First-principles data

## Mo(NH2)Cl2* → MoCl2* + NH2* on the Mo/N-terminated β-Mo2N(001) surface
rev-vdW-DF2 results
Mo-N distance in the transition state (breaking bond): 3.21 Å
magnitude of the transition state's imaginary frequency (rigid slab): 134 cm-1
net Bader charge on the adsorbate in the transition state: -1.01 e
zero-point correction to the forward barrier: -0.04 eV